First-principles data

* LiB (space group #194): RPA@r2SCAN formation energy -0.19 eV/atom
* MoTa2W3 (space group #10): HSE06 hybrid DFT volume 16.3 Å³/atom